First-principles data

compound	symmetry	case	functional	remark	specific surface energy [J/m2]	measured
rutile TiO₂	-	(001) surface plane, film thickness 4.4 Å	DFT (PBEsol)	-	2.10	TiO2 (rutile, P42/mnm): mean surface energy = 2.2 J/m² (surface enthalpy)
m-HfO₂	-	(010) surface plane, film thickness 5.2 Å	DFT (PBE)	doubtful: it includes the strain energy of another functional's geometry	2.48	-
α-Ga2O3	R-3c	(0001) surface, 9.0 Å film	DFT-LDA	doubtful: it includes the strain energy of another functional's geometry	1.57	-
LiFe6Ge4	R-3m	(0001) surface, 12.7 Å film	PET-OMat-S (machine-learned potential)	not the ground state	1.34	-
Pb6S5Se	C2/m	(100) surface, 12.8 Å film	r2SCAN meta-GGA	doubtful: it includes the strain energy of another functional's geometry	0.33	-
CaCl2	Fm-3m	(110) surface, 11.7 Å film	DFT (PBE)	doubtful: it includes the strain energy of another functional's geometry	0.22	-
Li₂TaNbO₆	R-3	(11-20) surface plane, film thickness 5.2 Å	r²SCAN+D3(BJ)-ATM	-	1.16	-
rutile GeO₂	-	(100) surface plane, film thickness 9.0 Å	PBE+D3(BJ)	doubtful: it includes the strain energy of another functional's geometry	1.14	-
fcc Ti	-	(001) surface plane, film thickness 10.3 Å	MEAM (force field)	-	2.48	Ti (P63/mmc): mean surface energy = 1.7 J/m²
TaNb₂C₃	Immm	(001) surface plane, film thickness 4.8 Å	DFT (PBE)	-	3.13	-
Ag₂ClBr	R-3m	(11-20) surface plane, film thickness 7.9 Å	DFT (PBEsol)	-	0.34	-
IrMoO5	Amm2	(010) surface, 5.9 Å film	PET-MAD-S 1.6 (machine-learned potential)	-	0.98	-
Ta₂NbC₃	I4/mmm	(110) surface plane, film thickness 8.9 Å	PET-OMat-S (machine-learned potential)	-	1.17	-
ZrWN₂	P-6m2	(11-20) surface plane, film thickness 7.3 Å	r2SCAN meta-GGA	doubtful: it includes the strain energy of another functional's geometry	0.93	-
CsAsF6	R-3	(11-20) surface, 11.1 Å film	DFT-LDA	-	0.14	-
zircon-type ScAsO4	I41/amd	(110) surface, 4.8 Å film	DFT-LDA	doubtful: it includes the strain energy of another functional's geometry	1.11	-